[DFT (PBEsol)] CoF6Rh in R-3, (11-20) facet, 7.4 Å slab: electronic DOS in a window of about ±0.2 eV centered on the Fermi energy = 0.585 states/eV per atom, spin polarization around the Fermi energy = -93.81 %, maximum local spin moment = 2.743 μB
[HSE06+D3] HfSnSe4 in P21/m: calculated smallest direct gap = 1.720 eV
[DFT (PBEsol)] In2Ga3BAs6 in Pmm2, neutral Ga-on-In antisite (site 1 of 2), 24-atom cell, from the pure elements: E_form = -0.40 eV
[HSE06 hybrid DFT] IrMg5Pd4 in P4/mmm, (101) facet, 9.3 Å slab: calculated E_gap = 0.00 eV
[r2SCAN+D3(BJ)-ATM] Pt5S2Se3Te5 in P3m1, P substitutional on Te (site 4 of 5), substituted fraction x = 1/15: substitutional energy = 0.30 eV
[DFT (PBEsol)] rock salt gallium telluride, Zn substitutional on Ga, substituted fraction x = 1/27 (remark: doubtful): substitutional energy = -0.16 eV
[r2SCAN meta-GGA] Ca4NPd2 in I4/mmm, F substitutional on N, substituted fraction x = 1/5: substitutional energy = -4.27 eV
[HISS] MgO6Si2Zn in C2/c, (001) facet, 5.0 Å slab: calculated E_gap = 5.53 eV
[DFT (PBEsol)] Po (polonium) in R-3m, (10-11) facet, 13.1 Å slab: calculated E_gap = 0.00 eV; vs lab value: bulk Po (β, simple rhombohedral, R-3m): band gap 0 eV (metallic, no gap)
[HSE06 hybrid DFT] Rh2In3, (0001) film, about 11 Å thick, with Cd for the outermost In: calculated E_gap = 0.00 eV
[DFT (PBEsol)] CuGaPt2Sr in I-4m2: mean atomic volume = 18.9 Å^3/atom
[HSE06 hybrid DFT] CsSe3Te in P2_1/c: separation of the closest pair of atoms = 2.347 Å
[PBEsol+DMFT] AlCo12GaTa2 in I4/mmm: highest long-lived on-site d-electron moment in the paramagnetic (PM) phase = 0.807 μB, maximum instantaneous local moment of a d shell = 1.573 μB, quasiparticle mass renormalisation = 1.925
[N12] SC16 GaAs in Pa-3, V substituting for Ga, 1 in 16 (remark: doubtful: it includes the strain energy of another functional's geometry): substitutional energy = 1.23 eV
[HSE06 hybrid DFT] Cu4Y in I4/mmm, Lu substitutional on Y, doped with 16.7% lutetium: electronic DOS in a window of about ±0.4 eV centered on the Fermi energy = 0.369 states/eV per atom
[r2SCAN meta-GGA] Hf6In2Pd in P-62m, neutral In antisite on the Hf site (13-fold site), 27-atom host supercell: average outward breathing displacement of the defect's nearest neighbours = 0.025 Å, largest displacement of a host atom = 0.125 Å
[TASK] Au3Cu2In in Cmmm, (010) facet, 19.4 Å slab: electron work function = 4.29 eV
[HSE06 hybrid DFT] Ge4SSe2Te, Br substituting for Se (site 1 of 2) in a sheet, 1 in 8: electron work function = 4.26 eV
[HSE06 hybrid DFT] Al2As4GaIn2Sb in Imm2: mass density = 4.919 g cm⁻³, average nearest-neighbour interatomic distance = 2.506 Å, cell length a = 4.196 Å, b-axis lattice constant = 21.00 Å, unit-cell edge length c = 5.935 Å, average distance from Ga to its 4 nearest neighbors = 2.550 Å
[DFT (PBEsol)] In2N4NbTa in P-6m2, C substitutional on N (next to 3 In and 3 Nb), doped with 25% carbon: electronic DOS in a window of about ±0.4 eV centered on the Fermi energy = 0.361 states/eV per atom
[DFT (PBEsol)] D03 triiron aluminide, Ru substitutional on Fe (next to 8 Fe), substituted fraction x = 1/24: substitutional energy = 0.69 eV
[DD-r2SCANH] Sc2SiO5 (scandium oxyorthosilicate) in I4_1/amd, neutral vacant Si site, 32-atom host supercell: calculated gap between the highest occupied and lowest unoccupied levels = 4.441 eV, net spin magnetization integrated over the cell = 4 μB, maximum local spin moment = 0.762 μB
[DFT-LDA] BaI4 in P-1 (remark: doubtful: it includes the strain energy of another functional's geometry): formation energy from the elements = -1.47 eV/atom
[r2SCAN meta-GGA] As2Pd7Sb2Zn in C2/m, Al substitutional on Zn, substituted fraction x = 1/4: substitutional energy = -1.25 eV